Within r²SCAN+D3(BJ)-ATM, neutral interstitial cesium (Cs(i)) in trigonal cesium sodium vanadium iodide Cs2NaVI6 (P-3m1) (30-atom cell) is found to have a spin polarisation near the Fermi level of 99.35 %, a net spin moment of the cell of 7 μB and a largest spin moment on one atom of 2.348 μB.

Within r2SCAN, the (001) facet of cubic sodium rhenium fluoride NaReF6 (Fm-3m) (4.2 Å film) is found to have a spin polarisation near the Fermi level of 100 % and a largest spin moment on one atom of 1.106 μB.

The neutral titanium vacancy (VTi) in tetragonal titanium iron rhodium boride Ti2FeRh5B2 (P4/mbm) (40-atom cell) was studied in HSE06 (remark: doubtful), where its spin polarisation near the Fermi level equals 3.84 % and its net spin moment of the cell equals 21.21 μB.

The (111) facet of cubic iron arsenide Fe3As (Pm-3m) (4.1 Å film) was studied in MS-B86bl (remark: doubtful), where its spin polarisation near the Fermi level equals -6.42 %.

The (001) facet of orthorhombic hafnium tungsten titanium oxide Hf2WTiO8 (Immm) (10.1 Å film) was studied in r2SCAN (remark: doubtful), where its spin polarisation near the Fermi level equals 99.99 % and its largest spin moment on one atom equals 1.279 μB.

Within HSE06, Re substituting for Fe in DyFe4Cu3O12 (Im-3) (1 in 8) is found to have a spin polarisation near the Fermi level of -99.79 % and a largest spin moment on one atom of 4.950 μB.

The (11-20) surface of AgCrTe2 (R-3m) (3.9 Å film) was studied in LDA, where its spin polarisation near the Fermi level equals 100 % and its largest spin moment on one atom equals 3.579 μB.

Pt substituting for Co (next to 7 Si) in Ru3Co5Si8 (R3) (1 in 10) was studied in BLYP, where its spin polarisation near the Fermi level equals -7.48 %, its net spin moment of the cell equals 1.573 μB and its largest spin moment on one atom equals 0.297 μB.